Relaxed structures from a DFT study of Mo substituting for Al at the Σ9 (221)[1-10] symmetric tilt grain boundary in CsCl-type NiAl

They can include metastable forms and reference structures, such as a clean host or a free molecule. Learned potentials proposed many of the starting structures, and made any amorphous part.

A periodic cell (Al83MoNi84), relaxed in r2SCAN with the first 21 atoms held:
168
Lattice="6.075 6.075 0 -6.075 6.075 0 0 0 27.7289" pbc="T T T"
Al -4.05 4.291 0.31
Al 0 4.291 0.31
Al 4.05 4.291 0.31
Ni 0 2.107 1.282
Ni -4.05 6.519 1.345
Ni 0 6.519 1.345
Ni 4.05 6.519 1.345
Ni -2.025 8.182 1.282
Ni 2.025 8.182 1.282
Ni -2.025 4.365 26.165
Ni 2.025 4.366 26.165
Ni 0 10.44 26.165
Ni -4.05 5.968 26.339
Ni 0 5.968 26.339
Ni 4.05 5.968 26.339
Al -2.025 2.268 27.45
Al 2.025 2.268 27.45
Al 0 8.343 27.45
Al 0 0.327 27.491
Al -2.025 6.402 27.491
Al 2.025 6.402 27.491
Al -2.025 5.605 2.29
Al 2.025 5.605 2.29
Al 0 11.681 2.295
Al -2.026 2.75 2.738
Al 2.025 2.75 2.739
Ni -4.053 4.217 2.742
Ni -0.002 4.217 2.741
Ni 4.05 4.216 2.742
Al -0.001 8.825 2.736
Ni -0.001 1.62 3.679
Ni -2.022 7.692 3.67
Ni 2.02 7.691 3.67
Al -4.05 6.286 4.012
Al -0.001 6.283 4.014
Al 4.049 6.286 4.011
Ni -2.028 4.841 4.538
Ni 2.026 4.841 4.538
Ni -0.002 10.921 4.553
Al -0.001 3.56 5.048
Al -2.024 9.63 5.047
Al 2.022 9.63 5.046
Ni -2.025 2.204 5.443
Ni 2.022 2.204 5.444
Ni -0.001 8.271 5.445
Al -0.002 0.842 5.968
Al -2.028 6.91 5.958
Al 2.026 6.909 5.958
Ni -4.056 5.576 6.425
Ni -0.001 5.578 6.433
Ni 4.053 5.576 6.424
Al -2.027 4.23 6.922
Al 2.022 4.231 6.922
Al -0.003 10.284 6.944
Ni -0.003 2.897 7.419
Ni -2.045 8.936 7.393
Ni 2.039 8.936 7.391
Al -4.059 7.614 7.844
Al 4.053 7.614 7.843
Al -0.003 7.623 7.853
Ni -0.004 0.173 8.367
Ni -2.037 6.262 8.367
Ni 2.03 6.263 8.367
Al -4.056 4.891 8.801
Al -0.003 4.947 8.831
Al 4.048 4.891 8.801
Ni -2.01 3.596 9.306
Ni 2.004 3.596 9.307
Ni -0.004 9.648 9.39
Al -0.004 2.171 9.78
Al -2.023 8.261 9.794
Al 2.016 8.261 9.793
Ni -4.05 6.901 10.148
Ni 4.044 6.901 10.147
Ni -0.004 7.01 10.199
Al -0.004 11.709 10.843
Al -2.002 5.639 10.864
Al 1.994 5.64 10.864
Ni -4.002 4.147 11.122
Ni -0.004 4.144 11.131
Ni 3.994 4.147 11.123
Al -2 2.828 11.644
Al 1.991 2.828 11.644
Mo -0.005 9.085 11.916
Ni -0.005 1.703 12.309
Ni -2.073 7.785 12.296
Ni 2.063 7.786 12.296
Ni -4.055 6.179 12.459
Ni 4.045 6.18 12.458
Ni -0.005 6.269 12.461
Al -0.004 3.81 13.587
Al -2.023 5.734 13.614
Al 2.014 5.734 13.614
Al -2.081 9.865 13.633
Al 2.071 9.865 13.633
Al -0.005 11.755 13.576
Al -4.103 7.841 14.169
Al -0.005 7.808 14.24
Al 4.093 7.841 14.169
Ni -2.028 3.955 15.14
Ni 2.02 3.955 15.14
Ni -0.004 10.009 15.099
Ni -4.053 5.627 15.205
Ni -0.004 5.601 15.231
Ni 4.044 5.628 15.205
Al -0.004 0.479 16.124
Al -2.03 6.555 16.149
Al 2.022 6.555 16.149
Al -0.003 3.324 16.613
Ni -4.055 7.934 16.598
Ni -0.002 7.932 16.621
Ni 4.05 7.934 16.598
Al -2.032 9.402 16.612
Al 2.025 9.402 16.612
Ni -2.022 4.476 17.52
Ni 2.017 4.476 17.52
Ni -0.003 10.548 17.485
Al -4.053 5.883 17.867
Al -0.003 5.879 17.884
Al 4.046 5.883 17.867
Ni -0.004 1.253 18.389
Ni -2.026 7.335 18.398
Ni 2.019 7.336 18.398
Al -2.027 2.547 18.9
Al 2.021 2.546 18.899
Al -0.003 8.63 18.909
Ni -0.002 3.9 19.311
Ni -2.027 9.982 19.293
Ni 2.023 9.982 19.294
Al -2.027 5.267 19.817
Al 2.022 5.267 19.817
Al -0.003 11.338 19.803
Ni -4.052 6.603 20.272
Ni -0.002 6.607 20.285
Ni 4.048 6.603 20.272
Al -0.003 1.882 20.776
Al -2.028 7.963 20.777
Al 2.023 7.963 20.777
Ni -2.025 3.239 21.262
Ni 2.02 3.239 21.261
Ni -0.002 9.319 21.265
Al -4.051 4.577 21.701
Al -0.003 4.577 21.707
Al 4.046 4.577 21.701
Ni -2.028 5.936 22.226
Ni 2.021 5.936 22.225
Ni -0.003 12.006 22.221
Al -4.053 7.286 22.653
Al -0.002 7.289 22.657
Al 4.048 7.286 22.653
Ni -0.002 2.526 23.17
Ni -2.029 8.604 23.168
Ni 2.024 8.604 23.168
Al -2.026 3.945 23.641
Al 2.023 3.945 23.641
Al -0.002 10.021 23.643
Ni -4.052 5.3 24.023
Ni -0.002 5.302 24.025
Ni 4.047 5.301 24.023
Al -0.001 0.489 24.744
Al -2.027 6.566 24.744
Al 2.024 6.565 24.744
Ni -4.053 8.034 24.96
Ni -0.002 8.034 24.963
Ni 4.048 8.034 24.96
Al 0 3.268 25.51
Al -2.026 9.344 25.509
Al 2.025 9.343 25.51

A periodic cell (Al83MoNi84), relaxed in r2SCAN with the first 21 atoms held:
168
Lattice="6.075 6.075 0 -6.075 6.075 0 0 0 27.7289" pbc="T T T"
Al -4.05 4.291 0.31
Al 0 4.291 0.31
Al 4.05 4.291 0.31
Ni 0 2.107 1.282
Ni -4.05 6.519 1.345
Ni 0 6.519 1.345
Ni 4.05 6.519 1.345
Ni -2.025 8.182 1.282
Ni 2.025 8.182 1.282
Ni -2.025 4.365 26.165
Ni 2.025 4.366 26.165
Ni 0 10.44 26.165
Ni -4.05 5.968 26.339
Ni 0 5.968 26.339
Ni 4.05 5.968 26.339
Al -2.025 2.268 27.45
Al 2.025 2.268 27.45
Al 0 8.343 27.45
Al 0 0.327 27.491
Al -2.025 6.402 27.491
Al 2.025 6.402 27.491
Al -2.026 5.579 2.284
Al 2.025 5.583 2.281
Al 0.001 11.654 2.283
Al -2.024 2.732 2.744
Al 2.024 2.731 2.745
Ni -4.052 4.198 2.742
Ni 0 4.201 2.737
Ni 4.046 4.201 2.737
Al -0.003 8.807 2.745
Ni 0.002 1.58 3.66
Ni -2.029 7.655 3.661
Ni 2.024 7.664 3.661
Al -4.051 6.252 4.015
Al -0.001 6.257 4.004
Al 4.049 6.257 4.005
Ni -2.025 4.802 4.535
Ni 2.023 4.806 4.528
Ni -0.003 10.877 4.535
Al 0 3.514 5.035
Al -2.028 9.588 5.036
Al 2.023 9.593 5.046
Ni -2.025 2.16 5.437
Ni 2.023 2.157 5.448
Ni -0.003 8.234 5.438
Al 0 0.794 5.956
Al -2.028 6.868 5.956
Al 2.024 6.875 5.952
Ni -4.052 5.533 6.434
Ni -0.001 5.534 6.403
Ni 4.048 5.534 6.403
Al -2.028 4.176 6.918
Al 2.023 4.181 6.904
Al -0.002 10.251 6.918
Ni 0.006 2.824 7.395
Ni -2.037 8.899 7.396
Ni 2.022 8.9 7.408
Al -0.007 7.562 7.837
Al 4.051 7.562 7.836
Al -4.053 7.562 7.852
Ni 0.009 0.129 8.365
Ni -2.041 6.203 8.366
Ni 2.022 6.2 8.354
Al -4.054 4.85 8.819
Al -0.011 4.856 8.78
Al 4.053 4.856 8.78
Ni -2.027 3.53 9.306
Ni 2.022 3.553 9.292
Ni -0.005 9.604 9.306
Al -0.006 2.122 9.777
Al -2.027 8.196 9.777
Al 2.021 8.191 9.783
Ni -0.012 6.838 10.147
Ni 4.054 6.839 10.145
Ni -4.054 6.859 10.187
Al -2.032 5.571 10.884
Al 2.021 5.583 10.868
Al -0.001 11.647 10.883
Ni 0.004 4.113 11.081
Ni 4.04 4.113 11.081
Ni -4.053 4.073 11.16
Al 2.021 2.819 11.627
Al -2.009 2.794 11.659
Al -0.023 8.871 11.659
Ni 0.03 1.706 12.297
Ni -2.062 7.781 12.297
Ni 2.02 7.778 12.316
Ni -4.054 6.101 12.515
Ni -0.001 6.185 12.457
Ni 4.044 6.187 12.455
Al 0.005 3.816 13.572
Al -2.013 5.757 13.628
Al 2.022 5.752 13.626
Al -2.038 9.891 13.572
Al -0.02 11.832 13.627
Mo 2.02 9.833 13.67
Al -0.012 7.846 14.162
Al 4.053 7.846 14.163
Al -4.054 7.885 14.157
Ni -2.058 3.968 15.127
Ni 0.024 10.043 15.127
Ni 2.021 3.99 15.15
Ni -0.009 5.632 15.215
Ni 4.051 5.632 15.215
Ni -4.054 5.707 15.242
Al -0.015 0.548 16.145
Al -2.018 6.622 16.145
Al 2.021 6.578 16.144
Al -0.007 3.369 16.625
Ni -4.053 7.987 16.605
Ni 0.008 7.97 16.593
Ni 4.036 7.97 16.594
Al -2.026 9.444 16.627
Al 2.022 9.445 16.642
Ni -2.021 4.536 17.512
Ni 2.022 4.493 17.531
Ni -0.009 10.611 17.511
Al -4.054 5.934 17.873
Al 0.004 5.92 17.875
Al 4.038 5.92 17.875
Ni -0.007 1.29 18.403
Ni -2.025 7.365 18.404
Ni 2.021 7.38 18.387
Al -2.026 2.592 18.893
Al 2.021 2.571 18.913
Al -0.006 8.667 18.893
Ni 0.007 3.935 19.311
Ni -2.037 10.01 19.311
Ni 2.022 10.022 19.289
Al -2.024 5.297 19.816
Al 2.022 5.305 19.819
Al -0.007 11.371 19.816
Ni -4.053 6.626 20.285
Ni -0.003 6.642 20.272
Ni 4.048 6.641 20.272
Al -0.003 1.913 20.781
Al -2.028 7.988 20.781
Al 2.022 7.994 20.771
Ni -2.026 3.268 21.259
Ni 2.022 3.269 21.265
Ni -0.005 9.342 21.259
Al -4.053 4.597 21.703
Al -0.002 4.606 21.706
Al 4.047 4.606 21.705
Ni -2.031 5.956 22.227
Ni 2.022 5.964 22.228
Ni -0.001 12.031 22.226
Al -4.052 7.308 22.657
Al -0.004 7.31 22.652
Al 4.049 7.311 22.651
Ni 0.001 2.55 23.169
Ni -2.03 8.625 23.169
Ni 2.023 8.621 23.168
Al -2.026 3.961 23.642
Al 2.023 3.965 23.644
Al -0.002 10.036 23.642
Ni -4.052 5.316 24.022
Ni -0.004 5.322 24.022
Ni 4.05 5.323 24.021
Al 0 0.502 24.747
Al -2.028 6.577 24.746
Al 2.023 6.578 24.747
Ni -4.052 8.045 24.962
Ni -0.003 8.043 24.96
Ni 4.049 8.042 24.96
Al -0.001 3.281 25.507
Al -2.026 9.356 25.507
Al 2.024 9.354 25.507

A periodic cell (Al83MoNi84), relaxed in r2SCAN with the first 21 atoms held:
168
Lattice="6.075 6.075 0 -6.075 6.075 0 0 0 27.7289" pbc="T T T"
Al -4.05 4.291 0.31
Al 0 4.291 0.31
Al 4.05 4.291 0.31
Ni 0 2.107 1.282
Ni -4.05 6.519 1.345
Ni 0 6.519 1.345
Ni 4.05 6.519 1.345
Ni -2.025 8.182 1.282
Ni 2.025 8.182 1.282
Ni -2.025 4.365 26.165
Ni 2.025 4.366 26.165
Ni 0 10.44 26.165
Ni -4.05 5.968 26.339
Ni 0 5.968 26.339
Ni 4.05 5.968 26.339
Al -2.025 2.268 27.45
Al 2.025 2.268 27.45
Al 0 8.343 27.45
Al 0 0.327 27.491
Al -2.025 6.402 27.491
Al 2.025 6.402 27.491
Al -2.026 5.588 2.284
Al 2.025 5.588 2.283
Al 0 11.664 2.284
Al -2.026 2.74 2.742
Al 2.024 2.74 2.741
Ni -4.052 4.206 2.739
Ni -0.002 4.207 2.738
Ni 4.048 4.207 2.738
Al -0.001 8.815 2.741
Ni -0.002 1.597 3.662
Ni -2.026 7.671 3.661
Ni 2.024 7.67 3.66
Al -4.051 6.267 4.006
Al -0.001 6.266 4.006
Al 4.049 6.267 4.006
Ni -2.028 4.818 4.534
Ni 2.023 4.818 4.533
Ni 0 10.892 4.534
Al -0.002 3.53 5.039
Al -2.026 9.605 5.039
Al 2.024 9.604 5.039
Ni -2.027 2.174 5.437
Ni 2.023 2.175 5.436
Ni -0.001 8.249 5.437
Al -0.001 0.814 5.954
Al -2.026 6.889 5.954
Al 2.024 6.887 5.955
Ni -4.051 5.553 6.413
Ni -0.002 5.553 6.411
Ni 4.05 5.553 6.411
Al -2.027 4.196 6.915
Al 2.023 4.2 6.912
Al -0.002 10.271 6.915
Ni -0.001 2.846 7.4
Ni -2.029 8.921 7.399
Ni 2.022 8.918 7.396
Al -4.053 7.586 7.836
Al -0.003 7.585 7.84
Al 4.048 7.585 7.839
Ni 0.001 0.153 8.357
Ni -2.031 6.228 8.358
Ni 2.022 6.229 8.365
Al -4.053 4.871 8.793
Al -0.005 4.879 8.786
Al 4.048 4.879 8.786
Ni -2.028 3.563 9.308
Ni 2.022 3.564 9.298
Ni -0.003 9.638 9.308
Al -0.003 2.147 9.779
Al -2.029 8.222 9.78
Al 2.021 8.225 9.78
Ni -4.054 6.86 10.145
Ni -0.004 6.866 10.154
Ni 4.046 6.866 10.154
Al -2.028 5.611 10.879
Al 2.021 5.608 10.879
Al -0.004 11.686 10.88
Ni -4.053 4.139 11.111
Ni 0.004 4.145 11.09
Ni 4.041 4.145 11.091
Al -2.028 2.83 11.641
Al 2.021 2.815 11.634
Al -0.005 8.904 11.641
Ni -0.014 1.746 12.304
Ni -2.018 7.821 12.306
Ni 2.021 7.819 12.31
Ni -4.054 6.223 12.465
Ni -0.003 6.215 12.473
Ni 4.045 6.215 12.473
Al 0.002 3.835 13.572
Al -2.028 5.785 13.62
Al 2.021 5.769 13.617
Al -2.034 9.911 13.572
Al 2.02 9.905 13.604
Al -0.004 11.86 13.621
Al -4.054 7.897 14.169
Al 0.044 7.897 14.179
Al 3.996 7.897 14.179
Ni -2.034 4.013 15.18
Ni 2.021 4 15.151
Ni -4.054 5.66 15.167
Ni -0.004 5.651 15.19
Ni 4.047 5.652 15.19
Ni 0.001 10.088 15.18
Al 2.021 6.612 16.13
Al 0.008 0.484 16.151
Al -2.04 6.559 16.151
Al 0.008 3.361 16.617
Ni -4.053 7.969 16.605
Ni -0.044 7.96 16.598
Ni 4.087 7.96 16.598
Al -2.04 9.437 16.617
Mo 2.022 9.406 16.582
Ni 2.022 4.529 17.522
Ni -1.996 4.49 17.561
Ni -0.035 10.565 17.561
Al -4.054 5.883 17.835
Al 0.002 5.914 17.886
Al 4.041 5.914 17.887
Ni 0.011 1.272 18.404
Ni -2.043 7.346 18.404
Ni 2.022 7.359 18.384
Al -2.027 2.552 18.911
Al 2.022 2.576 18.898
Al -0.004 8.627 18.91
Ni 2.022 9.977 19.204
Ni 0.007 3.928 19.321
Ni -2.038 10.002 19.321
Al -2.034 5.272 19.833
Al 2.022 5.297 19.829
Al 0.003 11.348 19.833
Ni -4.052 6.615 20.254
Ni -0.017 6.614 20.301
Ni 4.061 6.614 20.301
Al 0.002 1.9 20.78
Al -2.033 7.975 20.78
Al 2.022 7.98 20.771
Ni -2.019 3.239 21.28
Ni 2.022 3.262 21.253
Ni -0.012 9.315 21.279
Al -4.053 4.578 21.684
Al -0.004 4.588 21.718
Al 4.048 4.588 21.718
Ni -2.031 5.946 22.228
Ni 2.022 5.95 22.237
Ni -0.001 12.022 22.229
Al -4.053 7.299 22.642
Al -0.005 7.295 22.666
Al 4.05 7.295 22.666
Ni 0.003 2.539 23.173
Ni -2.033 8.614 23.173
Ni 2.023 8.615 23.167
Al -2.027 3.954 23.645
Al 2.023 3.954 23.645
Al -0.002 10.028 23.644
Ni -4.052 5.316 24.005
Ni -0.001 5.307 24.032
Ni 4.045 5.307 24.033
Al 0 0.494 24.748
Al -2.029 6.569 24.748
Al 2.023 6.575 24.748
Ni -4.053 8.035 24.955
Ni -0.002 8.039 24.966
Ni 4.046 8.039 24.966
Al -0.001 3.27 25.513
Al -2.026 9.345 25.512
Al 2.024 9.358 25.505

A periodic cell (Al83MoNi84), relaxed in r2SCAN with the first 21 atoms held:
168
Lattice="6.075 6.075 0 -6.075 6.075 0 0 0 27.7289" pbc="T T T"
Al -4.05 4.291 0.31
Al 0 4.291 0.31
Al 4.05 4.291 0.31
Ni 0 2.107 1.282
Ni -4.05 6.519 1.345
Ni 0 6.519 1.345
Ni 4.05 6.519 1.345
Ni -2.025 8.182 1.282
Ni 2.025 8.182 1.282
Ni -2.025 4.365 26.165
Ni 2.025 4.366 26.165
Ni 0 10.44 26.165
Ni -4.05 5.968 26.339
Ni 0 5.968 26.339
Ni 4.05 5.968 26.339
Al -2.025 2.268 27.45
Al 2.025 2.268 27.45
Al 0 8.343 27.45
Al 0 0.327 27.491
Al -2.025 6.402 27.491
Al 2.025 6.402 27.491
Al -2.026 5.6 2.291
Al 2.025 5.6 2.291
Al -0.001 11.672 2.289
Al -2.027 2.746 2.741
Al 2.024 2.745 2.741
Ni -4.051 4.211 2.743
Ni -0.002 4.214 2.74
Ni 4.046 4.212 2.743
Al -0.001 8.82 2.741
Ni -0.002 1.611 3.666
Ni -2.027 7.683 3.671
Ni 2.024 7.684 3.671
Al -4.052 6.275 4.013
Al -0.001 6.278 4.014
Al 4.05 6.276 4.012
Ni -2.028 4.836 4.545
Ni 2.025 4.837 4.546
Ni -0.002 10.895 4.536
Al -0.002 3.547 5.04
Al -2.028 9.618 5.049
Al 2.024 9.618 5.049
Ni -2.025 2.188 5.441
Ni 2.02 2.188 5.441
Ni -0.002 8.261 5.453
Al -0.002 0.823 5.951
Al -2.029 6.901 5.965
Al 2.024 6.902 5.966
Ni -4.055 5.562 6.427
Ni -0.002 5.563 6.425
Ni 4.051 5.562 6.426
Al -2.029 4.212 6.93
Al 2.023 4.212 6.93
Al -0.003 10.284 6.928
Ni -0.004 2.859 7.382
Ni -2.03 8.935 7.411
Ni 2.023 8.935 7.412
Al -4.051 7.603 7.844
Al 4.044 7.603 7.844
Al -0.004 7.595 7.856
Ni -0.003 0.178 8.349
Ni -2.02 6.245 8.377
Ni 2.013 6.246 8.378
Al -4.055 4.891 8.81
Al -0.004 4.896 8.81
Al 4.046 4.891 8.81
Ni -2.038 3.577 9.328
Ni 2.03 3.578 9.328
Ni -0.004 9.642 9.327
Al -0.004 2.173 9.767
Al -2.023 8.25 9.795
Al 2.014 8.25 9.795
Ni -4.048 6.897 10.158
Ni -0.004 6.915 10.199
Ni 4.04 6.897 10.158
Al -0.004 11.699 10.782
Al -2.016 5.606 10.873
Al 2.007 5.607 10.874
Ni -0.003 4.127 11.104
Ni -4.066 4.151 11.153
Ni 4.059 4.151 11.153
Al -2.044 2.824 11.673
Al 2.035 2.824 11.674
Al -0.004 9.01 11.74
Ni -0.005 1.733 12.3
Ni -1.978 7.782 12.274
Ni 1.969 7.783 12.275
Ni -4.024 6.229 12.455
Ni -0.005 6.172 12.489
Ni 4.014 6.229 12.454
Mo -0.006 11.696 13.503
Al -0.005 3.822 13.572
Al -2.032 5.75 13.642
Al 2.023 5.749 13.642
Al -2.108 9.813 13.629
Al 2.098 9.813 13.629
Al -4.199 7.794 14.209
Al -0.006 7.81 14.196
Al 4.188 7.793 14.209
Ni -1.99 3.923 15.133
Ni 1.981 3.922 15.133
Ni -0.005 9.986 15.129
Ni -0.004 5.605 15.231
Ni -3.99 5.545 15.288
Ni 3.98 5.544 15.291
Al -0.004 0.482 16.027
Al -2.014 6.584 16.159
Al 2.005 6.585 16.158
Al -0.004 3.315 16.636
Ni -4.046 7.929 16.611
Ni -0.004 7.929 16.627
Ni 4.039 7.93 16.611
Al -2.028 9.384 16.644
Al 2.02 9.386 16.644
Ni -2.048 4.491 17.499
Ni 2.041 4.492 17.498
Ni -0.004 10.582 17.49
Al -4.058 5.889 17.877
Al -0.004 5.881 17.882
Al 4.049 5.889 17.877
Ni -0.004 1.244 18.344
Ni -2.03 7.343 18.412
Ni 2.022 7.343 18.412
Al -2.022 2.556 18.903
Al 2.014 2.556 18.902
Al -0.004 8.644 18.902
Ni -0.003 3.906 19.284
Ni -2.032 9.984 19.306
Ni 2.025 9.984 19.305
Al -2.025 5.267 19.815
Al 2.018 5.267 19.814
Al -0.004 11.347 19.809
Ni -4.049 6.605 20.271
Ni -0.003 6.612 20.279
Ni 4.043 6.605 20.271
Al -0.003 1.885 20.759
Al -2.03 7.966 20.782
Al 2.023 7.966 20.782
Ni -2.026 3.242 21.269
Ni 2.019 3.241 21.268
Ni -0.004 9.322 21.261
Al -4.052 4.581 21.705
Al -0.003 4.578 21.699
Al 4.046 4.581 21.704
Ni -2.027 5.937 22.227
Ni 2.019 5.937 22.227
Ni -0.004 12.014 22.22
Al -4.053 7.288 22.652
Al -0.003 7.291 22.655
Al 4.048 7.288 22.651
Ni -0.003 2.531 23.163
Ni -2.028 8.608 23.169
Ni 2.023 8.607 23.169
Al -2.026 3.948 23.643
Al 2.022 3.948 23.642
Al -0.002 10.026 23.641
Ni -4.051 5.305 24.024
Ni -0.003 5.304 24.021
Ni 4.046 5.305 24.024
Al -0.002 0.492 24.743
Al -2.025 6.567 24.745
Al 2.022 6.567 24.745
Ni -4.053 8.035 24.959
Ni -0.003 8.038 24.96
Ni 4.048 8.034 24.959
Al -0.001 3.271 25.508
Al -2.026 9.346 25.51
Al 2.024 9.345 25.51

A periodic cell (Al83MoNi84), relaxed in r2SCAN with the first 21 atoms held:
168
Lattice="6.075 6.075 0 -6.075 6.075 0 0 0 27.7289" pbc="T T T"
Al -4.05 4.291 0.31
Al 0 4.291 0.31
Al 4.05 4.291 0.31
Ni 0 2.107 1.282
Ni -4.05 6.519 1.345
Ni 0 6.519 1.345
Ni 4.05 6.519 1.345
Ni -2.025 8.182 1.282
Ni 2.025 8.182 1.282
Ni -2.025 4.365 26.165
Ni 2.025 4.366 26.165
Ni 0 10.44 26.165
Ni -4.05 5.968 26.339
Ni 0 5.968 26.339
Ni 4.05 5.968 26.339
Al -2.025 2.268 27.45
Al 2.025 2.268 27.45
Al 0 8.343 27.45
Al 0 0.327 27.491
Al -2.025 6.402 27.491
Al 2.025 6.402 27.491
Al -2.025 5.584 2.283
Al 2.024 5.584 2.283
Al 0 11.662 2.283
Al -2.026 2.737 2.743
Al 2.024 2.737 2.743
Ni -4.053 4.203 2.739
Ni -0.002 4.205 2.74
Ni 4.05 4.203 2.739
Al -0.001 8.81 2.742
Ni -0.001 1.593 3.664
Ni -2.026 7.663 3.661
Ni 2.023 7.663 3.661
Al -4.051 6.263 4.003
Al -0.001 6.26 4.011
Al 4.05 6.263 4.003
Ni -2.027 4.814 4.535
Ni 2.024 4.814 4.535
Ni -0.002 10.884 4.531
Al -0.001 3.525 5.041
Al -2.027 9.596 5.038
Al 2.024 9.597 5.037
Ni -2.027 2.166 5.438
Ni 2.023 2.166 5.439
Ni -0.002 8.243 5.437
Al -0.001 0.803 5.955
Al -2.024 6.879 5.956
Al 2.022 6.88 5.956
Ni -4.049 5.544 6.4
Ni -0.002 5.544 6.426
Ni 4.047 5.544 6.4
Al -2.027 4.188 6.913
Al 2.023 4.188 6.913
Al -0.002 10.262 6.912
Ni -0.003 2.831 7.402
Ni -2.031 8.906 7.395
Ni 2.025 8.907 7.395
Al -4.052 7.569 7.84
Al -0.003 7.576 7.848
Al 4.046 7.569 7.839
Ni -0.003 0.139 8.359
Ni -2.026 6.215 8.366
Ni 2.021 6.215 8.366
Al -4.053 4.867 8.782
Al -0.003 4.872 8.797
Al 4.046 4.867 8.782
Ni -2.026 3.544 9.296
Ni 2.021 3.545 9.296
Ni -0.003 9.634 9.304
Al -0.003 2.112 9.773
Al -2.023 8.215 9.775
Al 2.016 8.215 9.774
Ni -4.027 6.851 10.163
Ni -0.003 6.867 10.186
Ni 4.021 6.852 10.163
Al -2.016 5.582 10.885
Al 2.009 5.582 10.885
Al -0.003 11.674 10.876
Ni -4.031 4.137 11.085
Ni -0.003 4.088 11.071
Ni 4.027 4.137 11.086
Al -2.026 2.807 11.642
Al 2.02 2.807 11.64
Al -0.003 8.947 11.629
Ni -0.003 1.722 12.301
Ni -2.012 7.789 12.301
Ni 2.005 7.789 12.299
Ni -0.003 6.133 12.472
Ni -4.064 6.192 12.475
Ni 4.058 6.193 12.475
Al -0.003 3.811 13.575
Al -2.041 5.785 13.643
Al 2.035 5.785 13.644
Al -2.027 9.888 13.587
Al 2.019 9.888 13.587
Al -0.003 11.846 13.633
Mo -0.004 7.941 14.103
Al -4.035 7.875 14.183
Al 4.026 7.874 14.184
Ni -2.013 3.988 15.142
Ni 2.006 3.988 15.142
Ni -4.058 5.646 15.216
Ni -0.004 5.65 15.205
Ni 4.051 5.646 15.217
Ni -0.003 10.074 15.169
Al -2.033 6.63 16.116
Al 2.027 6.63 16.116
Al -0.003 0.52 16.162
Al -0.002 3.368 16.622
Ni -4.067 7.979 16.616
Ni -0.002 7.954 16.605
Ni 4.063 7.979 16.616
Al -2.034 9.43 16.596
Al 2.03 9.429 16.595
Ni -2.036 4.535 17.512
Ni 2.032 4.536 17.512
Ni -0.002 10.576 17.535
Al -4.058 5.917 17.868
Al -0.003 5.905 17.876
Al 4.052 5.917 17.868
Ni -0.003 1.316 18.406
Ni -2.029 7.345 18.397
Ni 2.024 7.345 18.397
Al -2.034 2.59 18.904
Al 2.029 2.59 18.904
Al -0.003 8.64 18.916
Ni -0.002 3.933 19.309
Ni -2.018 10.004 19.288
Ni 2.014 10.004 19.288
Al -2.035 5.288 19.822
Al 2.029 5.288 19.822
Al -0.003 11.371 19.817
Ni -4.058 6.635 20.273
Ni -0.002 6.612 20.279
Ni 4.053 6.635 20.273
Al -0.003 1.914 20.784
Al -2.026 7.982 20.777
Al 2.02 7.982 20.777
Ni -2.033 3.26 21.269
Ni 2.027 3.26 21.27
Ni -0.003 9.337 21.266
Al -4.055 4.596 21.701
Al -0.003 4.593 21.709
Al 4.049 4.596 21.701
Ni -2.029 5.951 22.228
Ni 2.022 5.951 22.228
Ni -0.004 12.031 22.226
Al -4.051 7.303 22.655
Al -0.003 7.302 22.654
Al 4.046 7.303 22.655
Ni -0.003 2.541 23.173
Ni -2.027 8.618 23.169
Ni 2.022 8.618 23.169
Al -2.028 3.958 23.644
Al 2.024 3.958 23.645
Al -0.002 10.034 23.643
Ni -4.053 5.315 24.021
Ni -0.003 5.314 24.025
Ni 4.048 5.316 24.021
Al -0.001 0.498 24.747
Al -2.027 6.574 24.747
Al 2.023 6.574 24.746
Ni -4.053 8.041 24.962
Ni -0.003 8.041 24.961
Ni 4.048 8.04 24.962
Al -0.001 3.277 25.51
Al -2.026 9.353 25.507
Al 2.024 9.352 25.508
